DFT results

Compound  Space group  Functional  Result
MgZn4S5  R-3m  PBEsol  Hill shear modulus 49.15 GPa; Young's modulus (Voigt–Reuss–Hill average) 125.6 GPa; C11 165.0 GPa; C12 62.45 GPa; C13 55.93 GPa; C33 170.8 GPa
MgCd3Se4  Cm  PET-OMAD-S (machine-learned potential)  Hill shear modulus 13.18 GPa; Young's modulus (Voigt–Reuss–Hill average) 36.31 GPa; highest Γ-point phonon frequency of the simulation cell 271.8 cm^-1; mixing enthalpy with respect to P63mc CdSe and P63mc MgSe 2.538 meV/atom; polycrystalline Poisson's ratio ν (Hill average) 0.378; vL (polycrystal) 3.633 km s⁻¹